Simulation summary

melt-quenched amorphous HfO (atomic ratio Hf:O = 33.3:66.7), Y substitutional on Hf
functional: HSE06 hybrid DFT
remark: this method failed its lab check; a learned potential made the glass
σ[ε(0/-1)] over sites, level referenced to the VBM: 0.20 eV

melt-quenched amorphous SiYAlON (21.7 at.% Si, 12.2 at.% Y, 5.5 at.% Al, 41.8 at.% O and 18.8 at.% N)
functional: a learned potential
density: 3.579 g/cm3
atom density: 77.628 atoms/nm³
average cation CN: 4.806